| formula | symmetry | case | theory | remark | result |
|---|---|---|---|---|---|
| a-SiO2 surface, OH coverage 4.1 nm⁻² | - | reaction O-SiH2I* + H2O → O-SiH2(OH)* + HI (co-reactant's ligand exchange; following O-H* + SiH2I2 → O-SiH2I* + HI; the grafted Si is bonded to one O of the surface), slab model with a 1.45 nm² lateral cell | transition-state theory on HSE06-D3(BJ)//r²SCAN+rVV10 | r2SCAN+rVV10 missed its lab check on barriers; one patch of a glass that a learned potential made | log10 r (r in s⁻¹ per free site), from the gas phase at 1 Torr and 100 °C -2.6; log10 r (r in s⁻¹ per free site), from the gas phase at 1 Torr and 200 °C -1.9; log10 r (r in s⁻¹ per free site), from the gas phase at 1 Torr and 300 °C -1.4; log10 r (r in s⁻¹ per free site), from the gas phase at 1 Torr and 400 °C -1.1; common logarithm of the rate constant in s⁻¹ for the adsorbed reactant to cross the barrier at 100 °C 2.2; common logarithm of the rate constant in s⁻¹ for the adsorbed reactant to cross the barrier at 200 °C 4.1 |
| CN* adlayer on Mo–Si-terminated tetragonal MoSi2(110) | - | slab area 1.25 × 10⁻¹⁴ cm² per cell | optB88-vdW//rev-vdW-DF2 | not checked against measurements | mean formation energy per adsorbate at 0.8 per nm², referenced to CH4(g), NH3(g) and H2(g) 2.15 eV; mean formation energy per adsorbate at 2.4 per nm², referenced to CH4(g), NH3(g) and H2(g) 2.23 eV; mean formation energy per adsorbate at 5.6 per nm², referenced to CH4(g), NH3(g) and H2(g) 2.37 eV; mean formation energy per adsorbate at 6.4 per nm², referenced to CH4(g), NH3(g) and H2(g) 2.41 eV |
| gas-phase reaction GeCl2 → GeCl + Cl | - | - | a collision-limit estimate on CCSD(T)//PBE0-D3(BJ) | not checked against measurements | log10 of an upper bound on the high-pressure rate constant in s⁻¹ at 200 °C -26.8; log10 of an upper bound on the high-pressure rate constant in s⁻¹ at 300 °C -19.4; log10 of an upper bound on the high-pressure rate constant in s⁻¹ at 400 °C -14.1 |
| reaction MoH2Cp2(g) + 10 O2(g) → Mo(s) + 10 CO2(g) + 6 H2(g) | - | - | rev-vdW-DF2 | this method missed its lab check, putting depositions too far uphill | electronic contribution to the reaction energy -40.46 eV; reaction free energy ΔG(T = 200 °C, pi = 1 bar for each gas) -43.71 eV; reaction free energy ΔG(T = 300 °C, pi = 1 bar for each gas) -44.26 eV; reaction free energy ΔG(T = 400 °C, pi = 1 bar for each gas) -44.83 eV |
| GaN | #186 | Sn substituting for Ga at a mixed (a+c) threading dislocation, 1/3⟨11-23⟩ dislocation on (1-100), line parallel to [0001], energetically preferred core among those found, defect–defect distance along the line 10.4 Å | r2SCAN | this method missed its lab check in Si; may not be converged with the cell's size | segregation energy to the dislocation for charge state +1, sign chosen so that positive means attraction 0.93 eV |
| aqueous cleavage of the Al-N bond of [Al(OH)3-NH2]⁻ (a cluster model of AlN in an alkali) by water | - | 3 extra explicit H2O, pure water, hydrolysis reaction | ωB97M-V/SMD//B3LYP-D4 | this method missed its lab check; the change with temperature is unreliable; the metal has fewer neighbors than in many solids, so may react far more easily than its film; the metal may hold too few waters; ωB97M-V's barriers on metals are below measured ones | Gibbs free energy barrier at 80 °C (largest rise from the reactants or any preceding minimum) 5.0 kJ mol⁻¹; base-10 logarithm of the per-bond Eyring rate (s⁻¹) in neat water at 80 °C 12.1; Gibbs free energy barrier at 160 °C (largest rise from the reactants or any preceding minimum) 3.7 kJ mol⁻¹; base-10 logarithm of the per-bond Eyring rate (s⁻¹) in neat water at 160 °C 12.5 |
| polar orthorhombic (Pca21) ZrO2 with V on 12.5% of the cation sites and compensating vacancies on 3.12% of the cation sites | - | stress-free, one quasi-random Zr27V4O64 cell, single domain, axis 1 the long one and 3 along the polarization as counted from fluorite | r²SCAN+rVV10 | not checked against measurements | stiffness coefficient C11 264 GPa; stiffness coefficient C22 324 GPa; stiffness coefficient C33 333 GPa; stiffness coefficient C23 123 GPa; stiffness coefficient C13 85 GPa; stiffness coefficient C12 115 GPa |
| alpha-Al2O3 | - | hafnium–carbon defect pair (Hf_Al–C_O), charge +1, C1 symmetry, atom: the defect's C, with 1 O, 3 Al and 1 Hf as neighbours | r2SCAN | - | Einstein wavenumber ν̃_E in the stiffest direction with the remaining atoms held fixed 837 cm-1; ν̃_E (intermediate-stiffness axis, all other atoms fixed) 736 cm-1; lowest vibrational wavenumber from the single-atom partial Hessian (all other atoms frozen) 550 cm-1 |
| NH2/NH-terminated β-Si3N4(0001) (6.0 NH2 nm⁻², 6.0 NH nm⁻²) | - | reaction N-H* + Ta(NtBu)(NEt2)3 → N-Ta(NtBu)(NEt2)2* + HNEt2 (first ligand exchange), slab model with a 1.50 nm² lateral cell | r²SCAN+rVV10 | this method missed its lab check on barriers | transition-state energy relative to the adsorbed state 1.37 eV; TS energy vs. separated reactants 0.36 eV; barrier for the back reaction of the adsorbed products 0.56 eV |
| 0.25 ML O(fcc)/Ir(111)-(2×2) | - | C atom (in CH3; bonded to 3 H, and to Ir of the surface) of reacted ZnMe2 (split into CH3Zn (on Ir) and CH3 (on Ir)), surface coverage 0.98 nm⁻² | r²SCAN on r²SCAN+rVV10 geometries | other products may be lower | ground-state Bader charge of C -0.18 e; Bader charge on C in the core-hole state, including the charge of the hole -1.10 e; gain in QTAIM electron population of the adsorbate due to the core hole (exaggerates the charge transfer) 0.72 |
| wurtzite Al0.83Sc0.17N with Lu on 2.08% of the cation sites | - | stress-free, one quasi-random Al39Sc8LuN48 cell, single domain | HSE06 | not checked against measurements | piezoelectric stress constant e33 1.97 C m⁻²; piezoelectric stress constant e31 -0.67 C m⁻²; piezoelectric stress constant e15 -0.30 C m⁻²; effective piezoelectric stress coefficient e31,f of a clamped film -1.57 C m⁻² |
| rutile SnO2 | #136 | vacancy–fluorine defect pair (V_Sn–F_O), charge -2, spin 1/2, about C1 symmetry, nucleus: Sn with 6 O at 1.97 to 2.10 Å, 5.05 Å from the atom with the most spin | HSE06 | - | spin density integrated over the atom's Voronoi cell 0.000 electrons |
| clean (111) surface of copper | - | octylphosphonic acid adsorbed, 1.48 nm² of surface per supercell | r²SCAN+rVV10 | crowded by its periodic images | minimum interatomic distance between O of the adsorbed molecule and Cu of the substrate surface 2.02 Å; net Bader charge on the adsorbed molecule -0.09 e |
| [1-210]-tilt symmetric grain boundary on (30-32) in hcp-Ru | - | - | PBEsol + Landauer transport | the same calculation in r2SCAN missed its lab check | RA product 0.689 fΩ m²; R̄ 51.4 %; area-normalized Landauer conductance 0.7466 ×10¹⁵ S/m² |
| YAl3N4 | #8 | ruthenium in an interstitial position (Ru_i), alloy with ordered site occupancies | r²SCAN with HSE06 band edges | a lower state may be missing; a further charge may be stable; the guest may have taken a host atom's site | most positive stable charge state 4 e |
| amorphous InGaZnO4 quenched at 270 K/ps | - | In atom (neighbours O at 2.12, 2.14, 2.16, 2.17 and 2.17 Å; nearest metal In at 3.02 Å), quenched, defect-free, sample ID 2 | r²SCAN ΔSCF | not checked against measurements; a learned potential made the glass | indium 3d core-level binding energy minus its mean value in the film without defects 0.23 eV |
| fluorinated silicate glass (SiOF) containing 7 at.% F (Si36F8O68 cell) | - | reaction Si-F + HCl → Si-Cl + HF of one molecule with one Si-F bond, at one 1.57 Å bond picked as typical, with the attacked Si bonded to 1 F and 3 O, and the leaving F to 1 Si, at the transition state | r²SCAN+rVV10 | the glass is a bond-switching model | imaginary frequency (rest of the glass fixed) 465 cm-1; d(Si–F) between the attacked and leaving atoms 1.84 Å; d(Si–Cl) between the attacked atom and the Cl from the molecule 2.35 Å; distance of the transferred hydrogen atom from the molecule's chlorine atom 1.49 Å; distance between the leaving F and the transferred H 1.21 Å |
| the reactant complex of the gas-phase oxidative addition Ru(CO)4 + SiH2Cl2 → Ru(SiH2Cl)Cl(CO)4 | - | singlet | ωB97X-D3(BJ) | - | interatomic distance R(Si-Cl) for the bond cleaved during the reaction 2.07 Å; Mayer bond order for the silicon–chlorine bond that undergoes cleavage in the reaction 1.04; r(Ru–Si) for the bond made in the reaction 3.44 Å; Mayer bond order (MBO) of the Ru–Si bond created during the reaction 0.04; r(Ru–Cl) for the bond made in the reaction 2.62 Å; Mayer bond order (MBO) of the Ru–Cl bond created during the reaction 0.33 |
| Heusler LuNi2Sn | Fm-3m | r2SCAN structure | HSE06 | - | average carrier speed at the Fermi level 5.85 ×10⁵ m/s |
| the gas-phase ion-pair formation e⁻ + Nb(O)H2 → NbH2⁺ (rearranged) + O⁻ + e⁻ | - | - | PBE0-D3(BJ)//ωB97X-D3(BJ) | not checked against measurements | thermochemical onset at 0 K 13.24 eV |
| amorphous Ta2O5 with 4.7×10¹⁴ OH/cm² | - | tetrakis(dimethylamido)hafnium adsorbed, 1.27 nm² of surface per supercell | HSE06-D3(BJ)//r²SCAN+rVV10 | not checked against measurements; one patch of a glass that a learned potential made; the slab has a lower form | energy change on adsorption of the intact molecule (negative if bound) -2.17 eV |
| amorphous gallium-zinc oxide (1:2 Ga:Zn) | - | Ga atom (bonded to 4 O; 2.83 Å from the defect) at interstitial H (charge -1; as H on metal; nearest metals Zn at 1.6 Å, Zn at 1.8 Å, Ga at 2.8 Å, Ga at 2.9 Å and Ga at 3.1 Å) | LAK on r²SCAN geometries | such values missed their lab check; a learned potential made the glass; usually not the lowest form at this charge | NQCC C_Q for Ga-71 27.4 MHz |
| Si dangling bond (backed by two O and one Ge) near the interface of SiO2 on Ge(001) | - | 1.1 Å into the amorphous SiO2 from interface 2, total charge 0, reaction: Si• + H2O → Si-OH + H | HSE06 | one path at one site in one model; the bonds that change differ from those named; the released atom ends up bonded, not free; an end point may not be fully relaxed; the path dips below its end; not checked against measurements | relative energy of the final state (zero: separated neutral dangling bond and H2O gas molecule) -0.54 eV |
| Ti5Si3 | #193 | ruthenium interstitial migration | r2SCAN | not checked against measurements | migration energy along [001] 0.45 eV; barrier to long-range 3D migration 3.16 eV; formation energy of the highest transition state for Ru migration, referenced to bulk Ru 1.54 eV |
| half-Heusler MgCuSb | F-43m | r2SCAN structure | LAK | - | ballistic conductance per unit area across the (001) plane 0.143 ×10¹⁵ S/m²; ballistic conductance per unit area across the (110) plane 0.148 ×10¹⁵ S/m²; ballistic conductance per unit area across the (111) plane 0.149 ×10¹⁵ S/m² |
| fluorine substituting for oxygen in amorphous indium gallium zinc oxide (In:Ga:Zn = 4:1:1) | - | fourfold O site in the pristine host with Ga at 1.98 Å and In at 2.11, 2.23 and 2.43 Å, EF = EC, ½F2 and ½O2 as references | r2SCAN | a learned potential made the glass; not checked against measurements; one site in one model | formation energy at charge +1 -1.48 eV |
| ferroelectric Pca2_1 Hf0.5Zr0.5O2(001) film sandwiched between Mo(110) electrodes under short-circuit conditions | - | 10 cation layers, ordered cation arrangement, mismatch taken up by straining the bcc Mo, abrupt interfaces, no domain walls, P = 0 taken at cubic fluorite | LDA on r²SCAN+rVV10 geometries | not checked against measurements | out-of-plane electric field E_film (negative if opposed to the polarization P) -0.8 MV/cm |
| C | Fd-3m | Cu on C's site, charge +1, spin 1, about C3v symmetry, nucleus: C with 3 C at 1.50 Å and 1 Cu at 1.82 Å, 1.82 Å from the atom with the most spin | HSE06 | - | ¹³C Fermi contact term a -3.86 MHz; dipolar ¹³C hyperfine coupling constant T (A∥ = a_iso + 2T) -3.08 MHz; spin density integrated over the atom's Voronoi cell -0.045 electrons; spin-up minus spin-down s occupation in the atom's PAW sphere -0.002 electrons; net p-electron spin within the atom's projector augmented-wave sphere -0.034 electrons |
| free-standing (001) slab of polar orthorhombic (Pca21) Hf0.5Zr0.5O2 with 6 cation layers | - | after uptake of 1 HCl on each of the two surfaces of a 26 Å² cell, polar axis [001], Hf and Zr occupying alternate planes, face polarity assigned from the original cut | r²SCAN on r²SCAN+rVV10 geometries | not checked against measurements | ΔE_bulk of the parent phase relative to the m-phase (P21/c) 55.3 meV per cation |
| reaction Si2H6* → 2 SiH3* on Si-terminated CoSi2(111) precovered with 3.6 CO per nm² | - | slab area 1.12 × 10⁻¹⁴ cm² per cell | harmonic transition-state theory on RPBE//rev-vdW-DF2 | the reactant is unbound in this method, so this means little | lg(k_fwd/s⁻¹) at 200 °C -4.5; lg(k_fwd/s⁻¹) at 300 °C -1.7; lg(k_fwd/s⁻¹) at 400 °C 0.2 |
| δ-phase ZnCl2(100) | - | ligand transfer Cl* + HCOOH → HCOO* + HCl, which hands HCOO to a top Zn atom (originally bonded to 4 Cl), periodic surface cell, 1.82 nm² in area | r²SCAN+rVV10 | - | r(O-Zn) at the TS, bond formed 1.93 Å; r(H-Cl) at the TS, bond formed 1.39 Å; r(H-O) at the TS, bond broken 1.47 Å; Cl-Zn interatomic distance at the saddle point, shorter of two bonds the reaction breaks 2.53 Å; Cl-Zn interatomic distance at the saddle point, longer of two bonds the reaction breaks 5.21 Å; lower bound for the TS imaginary mode (magnitude) 265 cm-1 |
| gas-phase silylation reaction TiBr4 + Si2Cl6 → Ti(SiCl3)Br3 + SiBrCl3 | - | - | ωB97X-D3(BJ) | - | S(products) − S(reactants) at 298 K and 1 bar 13.4 J/(mol K); ZPE contribution to the enthalpy of reaction -0.6 kJ mol⁻¹ |